Sr2PbNbO6 in Fm-3m / MACE-MPA-0 (machine-learned potential) / volume 16 Å³/atom
CsPbI3 in P4/mbm, +2% biaxial strain in the (001) plane / GGA-PBE / strain normal to the (001) plane -0.907 %
Pb₃ZrTi₂O₉ in Cm, monoclinic / LDA (remark: doubtful: it includes the strain energy of another functional's geometry) / formation energy -2.7 eV/atom
L12 TiPt₃, +1% biaxial strain in the (110) plane, other dimensions held / GGA-PBEsol (remark: doubtful) / energy relative to the unstrained cell 5.389 meV/atom